Simulation summary

crystal	symmetry	system	theory	remark	result
SiC	P6_3mc, #186	He_i at the 90° C-core Shockley partial in the basal plane, 4H polytype, Burgers vector 1/3⟨1-100⟩, line along ⟨11-20⟩, glide plane (0001), core structure: glide set, with the single-period reconstruction, one defect per 12.3 Å of line	r²SCAN	this method missed its lab check in Si; the clean core has a lower form, which was corrected for	binding energy to the dislocation (positive if they attract, Fermi level 0.51 eV above the valence band) 0.68 eV; binding energy to the dislocation (positive if they attract, Fermi level 2.07 eV above the valence band) 0.68 eV
AlN	P6_3mc, #186	Mg_i at the core of the mixed threading dislocation with b = 1/3⟨11-23⟩, b = (1/3)⟨11-23⟩, u = [0001], gliding on (1-100), lowest-energy core of those found, linear defect density 1/(10.0 Å)	HSE06 on r2SCAN geometries	the same calculation in r2SCAN missed its lab check in Si; the core shifts or is rebuilt, so it depends on the defects' spacing; may not be converged with the cell's size	binding energy to the dislocation (positive if they attract, Fermi level at mid-gap, charge 0 at the core and +2 in the bulk) 5.32 eV; binding energy to the dislocation (positive if they attract, charge +2) 3.60 eV; binding energy to the dislocation (positive if they attract, charge 0) 9.08 eV
Ge	Fd-3m, #227	Zn_Ge at the perfect screw dislocation, Burgers vector 1/2⟨110⟩, line along ⟨110⟩, core structure: glide set, reconstructed with a double period, one defect per 16.1 Å of line	r²SCAN	this method missed its lab check in Si; the clean dislocation would itself be charged	binding energy to the dislocation (positive if they attract, charge -2) 0.39 eV
Si	Fd-3m	interstitial F at the perfect 60° dislocation, Burgers vector 1/2⟨110⟩, line along ⟨110⟩, glide plane (111), core structure: glide set, with a 5/7 ring and its core atoms paired along the line, one defect per 15.4 Å of line	r²SCAN	this method missed its lab check	binding energy to the dislocation (positive if they attract, charge -1) 1.42 eV
InP	F-43m	interstitial Li at the P core of the 90° Shockley partial, Burgers vector 1/6⟨112⟩, line along ⟨110⟩, glide plane (111), core structure: glide set, with the double-period reconstruction, one defect per 16.7 Å of line	r²SCAN	this method missed its lab check in Si; only the best place tried, as it's hardly bound or is repelled; includes the potential of a charged line, which depends on the cell	binding energy to the dislocation (positive if they attract, charge +1) -0.10 eV
W	Im-3m, #229	W-site Cu at an edge dislocation with b ∥ ⟨100⟩, slip vector ⟨100⟩ on (011), line sense along ⟨011⟩, one defect per 8.9 Å of dislocation length	r2SCAN on PBEsol geometries	this method missed its lab check	binding energy to the dislocation (positive if they attract) 2.21 eV
GaAs	F-43m, #216	substitutional N on the As site at the Ga-core undissociated 60° dislocation, Burgers vector 1/2⟨110⟩, line along ⟨110⟩, glide plane (111), core structure: glide set, with a 5/7 ring and a single period, one defect per 16.0 Å of line	HSE06 on r2SCAN geometries	the same calculation in r2SCAN missed its lab check in Si	binding energy to the dislocation (positive if they attract, charge 0) 1.02 eV
Zr	P6_3/mmc, #194	silicon on the zirconium site at the prism-plane a-type edge dislocation, 1/3⟨11-20⟩(1-100) slip system, line direction ξ = [0001], 1 defect per 10.2 Å of line length	GGA-PBEsol	the same calculation in r2SCAN missed its lab check in other metals	binding energy to the dislocation (positive if they attract) 0.62 eV
ZnTe	F-43m, #216	Na_Zn at the perfect screw dislocation, Burgers vector 1/2⟨110⟩, line along ⟨110⟩, lowest-energy core found, one defect per 17.3 Å of dislocation line	HSE06 on r2SCAN geometries	the same calculation in r2SCAN missed its lab check in Si	binding energy to the dislocation (positive if they attract, charge -1) 0.87 eV
GaP	F-43m, #216	Si_P at the Ga core of the 90° Shockley partial dislocation, Burgers vector 1/6⟨112⟩, line along ⟨110⟩, glide plane (111), core structure: glide set, with the double-period reconstruction, one defect per 15.4 Å of line	HSE06 on r2SCAN geometries	the same calculation in r2SCAN missed its lab check in Si; includes the potential of a charged line, which depends on the cell	binding energy to the dislocation (positive if they attract, charge -1) 0.24 eV
GaN	P6_3mc, #186	vacancy on the N sublattice at a threading edge dislocation (Burgers vector a), Burgers vector 1/3⟨11-20⟩, line along [0001], glide plane (1-100), core structure: 8 ring, one defect per 10.4 Å of line	HSE06 on r2SCAN geometries	the same calculation in r2SCAN missed its lab check in Si; the core shifts or is rebuilt, so it depends on the defects' spacing; may include the metastable core's own relaxation	binding energy to the dislocation (positive if they attract, charge +1) 3.08 eV
Ta	Im-3m, #229	substitutional Ir on the Ta site at the 1/2⟨111⟩ edge dislocation, slip vector 1/2⟨111⟩ on (110), line sense along ⟨112⟩, one defect per 8.0 Å of dislocation length	GGA-PBEsol	the same calculation in r2SCAN missed its lab check	binding energy to the dislocation (positive if they attract) 0.17 eV